α-cristobalite SiO2(101) with 4.9 single silanols per nm², O atom (in C6H20HfLaN3O2; bonded to 2 H and La; donating an H bond to O) of the adsorbed product of the step La-O-H* + Hf(NMe2)4 → La-O-Hf(NMe2)3* + HNMe2 (earlier: LaCp3 binds at O-H and loses Cp as CpH, then H2O replaces the grafted group's Cp with OH, releasing CpH (twice)), coverage 0.61 per nm² | r2SCAN on r2SCAN+rVV10 geometries (remark: the product may have lower forms; less sure, as electrons probably drifted into a level that the hole pulls down) | Bader charge of O with the core hole (hole charge included) -0.81 e | Bader electron gain ΔN of the adsorbate in response to core ionization (overestimates the transferred charge) 0.14